DFT results

With DD-PBE0 on HSE06 geometries, we obtain for a vacancy of N in Si2N2O (space group Cmc21) (charge +2, spin 1/2, about C1 symmetry, nucleus: N with 3 Si at 1.68 to 1.75 Å, 3.21 Å from the atom with the most spin) (remark: this charge is never the stable one) an isotropic ¹⁴N hyperfine coupling a of 11.5 MHz, an axial ¹⁴N hyperfine coupling b (A∥ = a + 2b) of 4.96 MHz, a quadrupole coupling eQVzz/h of ¹⁴N of -1.78 MHz and a net spin on the atom (in its Voronoi cell) of 0.089 electrons. With HSE06, we obtain for As on Al's site in wurtzite AlN (space group P63mc) (charge -3, spin 1/2, about C1 symmetry, nucleus: N with 3 Al at 1.79 to 1.81 Å, 2.57 Å from the atom with the most spin) (remark: this charge is never the stable one) an isotropic ¹⁴N hyperfine coupling a of 42.7 MHz, an axial ¹⁴N hyperfine coupling b (A∥ = a + 2b) of 8.55 MHz, a quadrupole coupling eQVzz/h of ¹⁴N of -0.23 MHz, a field-gradient asymmetry η of 0.81, a net spin on the atom (in its Voronoi cell) of 0.175 electrons and a net s spin on the atom (in its PAW sphere) of 0.016 electrons. Calculations on a missing N atom (v_N) in β-silicon nitride (charge +2, spin 1/2, on the N site with 3 Si at a mean 1.73 Å, about Cs symmetry, nucleus: N with 3 Si at 1.68 to 1.76 Å, 4.71 Å from the atom with the most spin) with PBEsol on HSE06 geometries (remark: this charge is never the stable one) yield an isotropic ¹⁴N hyperfine coupling a of 11.2 MHz, an axial ¹⁴N hyperfine coupling b (A∥ = a + 2b) of 2.00 MHz, a quadrupole coupling eQVzz/h of ¹⁴N of -1.77 MHz and a net spin on the atom (in its Voronoi cell) of 0.042 electrons. Calculations on a Na dopant on a Ga site (Na_Ga) in wurtzite gallium(III) nitride (charge +1, spin 3/2, about C3v symmetry, nucleus: N with 3 Ga at 1.90 to 1.91 Å and 1 Na at 2.22 Å, 3.55 Å from the atom with the most spin) with HSE06 yield an isotropic ¹⁴N hyperfine coupling a of 5.39 MHz, an axial ¹⁴N hyperfine coupling b (A∥ = a + 2b) of 3.82 MHz, a quadrupole coupling eQVzz/h of ¹⁴N of -0.26 MHz, a field-gradient asymmetry η of 0.00, a net spin on the atom (in its Voronoi cell) of 0.242 electrons and a net s spin on the atom (in its PAW sphere) of 0.009 electrons. With DD-PBE0 on HSE06 geometries, we obtain for a N dopant on an O site (N_O) in anatase titania (space group No. 141) (charge +2, spin 1/2, about Cs symmetry, nucleus: N with 1 O at 1.37 Å and 3 Ti at 1.97 to 2.69 Å, part of the defect and with the most spin) (remark: this charge is never the stable one) an isotropic ¹⁴N hyperfine coupling a of 24.4 MHz, an axial ¹⁴N hyperfine coupling b (A∥ = a + 2b) of 36.8 MHz and a net spin on the atom (in its Voronoi cell) of 0.698 electrons. Calculations on a complex of interstitial H and a N dopant on an O site (H_i–N_O) in hafnium orthosilicate (HfSiO4) (space group No. 141) (charge +1, spin 1/2, about C1 symmetry, nucleus: N with 1 H at 1.03 Å, 1 Si at 1.75 Å and 2 Hf at 2.23 to 2.69 Å, part of the defect and with the most spin) with HSE06 (remark: this charge is never the stable one) yield an isotropic ¹⁴N hyperfine coupling a of 25.2 MHz, an axial ¹⁴N hyperfine coupling b (A∥ = a + 2b) of 38.0 MHz, a quadrupole coupling eQVzz/h of ¹⁴N of 4.62 MHz, a field-gradient asymmetry η of 0.57, a net spin on the atom (in its Voronoi cell) of 0.734 electrons and a net s spin on the atom (in its PAW sphere) of 0.019 electrons. Calculations on a N dopant on an O site (N_O) in tetragonal germania (charge 0, spin 1/2, about C2v symmetry, nucleus: N with 3 Ge at 1.91 to 1.93 Å, part of the defect and with the most spin) with DD-PBE0 on HSE06 geometries yield an isotropic ¹⁴N hyperfine coupling a of 34.0 MHz, an axial ¹⁴N hyperfine coupling b (A∥ = a + 2b) of 42.4 MHz, a quadrupole coupling eQVzz/h of ¹⁴N of 3.90 MHz and a net spin on the atom (in its Voronoi cell) of 0.900 electrons. With DD-PBE0 on HSE06 geometries, we obtain for a complex of a N dopant on an O site and a B dopant on a Si site (N_O–B_Si) in low quartz (silicon dioxide) (charge +1, spin 1/2, about C1 symmetry, nucleus: N with 1 O at 1.33 Å, 1 B at 1.54 Å and 1 Si at 1.89 Å, part of the defect and with the most spin) an isotropic ¹⁴N hyperfine coupling a of 44.6 MHz, an axial ¹⁴N hyperfine coupling b (A∥ = a + 2b) of 38.9 MHz, a quadrupole coupling eQVzz/h of ¹⁴N of 4.74 MHz and a net spin on the atom (in its Voronoi cell) of 0.699 electrons. With r2SCAN on HSE06 geometries, we obtain for a complex of a missing O atom and a N dopant on an O site (v_O–N_O) in rutile stannic oxide (space group No. 136) (charge +2, spin 1/2, about C2v symmetry, nucleus: N with 3 Sn at 2.07 to 2.25 Å, part of the defect and with the most spin) (remark: in a test radical the isotropic part was over 25% off the all-electron value) an isotropic ¹⁴N hyperfine coupling a of 61.4 MHz and an axial ¹⁴N hyperfine coupling b (A∥ = a + 2b) of 41.9 MHz. With DD-PBE0 on HSE06 geometries, we obtain for a complex of interstitial N and a Si dopant on a Hf site (N_i–Si_Hf) in monoclinic hafnia (charge 0, spin 1/2, about C1 symmetry, nucleus: N with 1 O at 1.33 Å, 1 Si at 1.87 Å and 2 Hf at 2.32 to 2.77 Å, part of the defect and with the most spin) (remark: this charge is never the stable one) an isotropic ¹⁴N hyperfine coupling a of 27.0 MHz, an axial ¹⁴N hyperfine coupling b (A∥ = a + 2b) of 37.4 MHz, a quadrupole coupling eQVzz/h of ¹⁴N of -5.21 MHz and a net spin on the atom (in its Voronoi cell) of 0.714 electrons. Calculations on interstitial N next to interstitial N in 4H-SiC (space group P63mc) (4H polytype, charge +1, spin 1/2, about C1 symmetry, nucleus: N with 1 C at 1.39 Å and 2 Si at 1.67 to 1.73 Å, part of the defect, 2.14 Å from the atom with the most spin) with HSE06 (remark: this charge is never the stable one) yield an isotropic ¹⁴N hyperfine coupling a of 6.53 MHz, an axial ¹⁴N hyperfine coupling b (A∥ = a + 2b) of 9.09 MHz, a quadrupole coupling eQVzz/h of ¹⁴N of 2.25 MHz, a field-gradient asymmetry η of 0.63, a net spin on the atom (in its Voronoi cell) of 0.162 electrons and a net s spin on the atom (in its PAW sphere) of 0.004 electrons. Calculations on a complex of interstitial H and a N dopant on an O site (H_i–N_O) in monoclinic zirconium dioxide (charge -1, spin 1/2, on the O site with 3 Zr at a mean 2.09 Å, about C1 symmetry, nucleus: N with 1 H at 1.03 Å and 3 Zr at 2.11 to 2.20 Å, part of the defect, 2.17 Å from the atom with the most spin) with HSE06 (remark: this charge is never the stable one) yield an isotropic ¹⁴N hyperfine coupling a of -0.78 MHz, an axial ¹⁴N hyperfine coupling b (A∥ = a + 2b) of -0.11 MHz, a quadrupole coupling eQVzz/h of ¹⁴N of 2.69 MHz, a field-gradient asymmetry η of 0.14, a net spin on the atom (in its Voronoi cell) of 0.004 electrons and a net p spin on the atom (in its PAW sphere) of -0.004 electrons.